Calculated properties

At the MACE-MPA-0 (machine-learned potential) level, MoAu (R-3m) shows a mixing energy relative to Mo and Au in the Im-3m structure of 561.5 meV atom⁻¹.